{"formula": "InGaZnO4 in a low-density amorphous state at 5.53 g/cm³", "case": "In atom (neighbours O at 2.05, 2.18, 2.20 and 2.31 Å; nearest metal Zn at 3.04 Å; 1.93 Å from the defect) with the most spin in its sphere at an O vacancy holding one H (charge 0; as H on metal; the missing O was bonded to 2 In and 1 Zn; nearest metals In at 1.9 Å, In at 2.3 Å, Zn at 2.4 Å, In at 3.2 Å and Zn at 3.3 Å)", "xc": "LAK on r2SCAN geometries", "remark": "a learned potential made the glass; this form is never the stable one in HSE06", "s contribution to the local spin moment in the PAW sphere [electrons]": 0.159, "p spin population ρ_p inside the atom's PAW sphere [electrons]": 0.106, "d-projected spin population within the atomic PAW sphere [electrons]": -0.001}